interstitial H near the interface of HfO2 on Ga-terminated GaAs(001), 0.1 Å into the GaAs from interface 2, the lower cation-terminated (001) face of GaAs against HfO2, bonded to 1 O at charge +1, bonded to 1 Ga + 1 Hf at charge -1 | r²SCAN (remark: one site in one model; shallow levels aren't counted) | stable charge state q at E_F = E_V (GaAs): 1 e | charge state with the lowest formation energy for E_F at the CBM of GaAs: -1 e